First-principles data

At the r²SCAN+rVV10 level, HfO$_{2}$ in the tetragonal P42/nmc phase with 3.12% strontium and 6.25% tantalum substitution on the cation sublattice (stress-free, one quasi-random Hf29Ta2SrO64 cell) (remark: the tetragonal cell is distorted, and is tetragonal only on average) shows an average effective coordination number of Ta of 5.7, an average first-shell bond length of Ta of 1.980 Å, an average effective coordination number of Hf of 6.8, an average first-shell bond length of Hf of 2.139 Å, an average effective coordination number of Sr of 7.9 and an average first-shell bond length of Sr of 2.430 Å.